Q: What does HSE06 hybrid DFT give for K$_4$BeP$_2$ (No. 166)?
A: The calculated least direct gap is 1.86 eV.